Calculated properties

SiC (110) (F-43m)/cubic GaN (110) heterointerface by r²SCAN+rVV10 with HSE06 band edges => valence offset (film less substrate) 0.634 eV, conduction offset (film less substrate) -0.147 eV [expt.: the interface of SiC with GaN: valence band offset 1.02 eV (in size, on 6H-SiC, type-II), conduction band offset 0.62 eV (in size, on 6H-SiC, type-II)]
CdTe0.875S0.125/Mg0.0625Cd0.9375Te heterostructure, strained to Mg0.0625Cd0.9375Te (001) by HSE06 + spin-orbit coupling => electron barrier from the first layer into the second 0.237 eV, hole barrier from the first layer into the second 0.0239 eV, theoretical first layer's gap 1.10 eV, theoretical second layer's gap 1.36 eV
Fm-3m Cu(110) on P213 PtAl(110), fit 3 by r²SCAN+rVV10 => work of separation 3.50 J/m², shortest distance across 2.48 Å, contact potential -0.385 eV
P63cm GdInO3(11-20) on I-42d CuInS2(101) by r²SCAN+rVV10 with HSE06 band edges (remark: 4f levels left out) => valence offset (film less substrate) -1.95 eV, conduction offset (film less substrate) 0.403 eV
hexagonal Re (0001)/tetragonal Sr$_2$TiO$_4$ (001) interface, lattice match 2 by r²SCAN+rVV10 (remark: this method failed a lab check: work of separation) => work of separation 1.33 J/m²
P63/mmc Mo2GaC(0001) on Pnma LaYO3(110) by r²SCAN+rVV10 => shortest distance across 1.87 Å, interface dipole 2.76 eV
orthorhombic MgGeN$_2$ (010)/antifluorite Na$_2$Te (110) interface by r²SCAN+rVV10 => work of separation 0.559 J/m², shortest distance across 2.44 Å, interface dipole 0.0945 eV
orthorhombic Sr$_3$As$_4$ (110)/hexagonal InN (11-20) interface by r²SCAN+rVV10 => work of separation 1.38 J/m², shortest distance across 1.94 Å, interface dipole -0.899 eV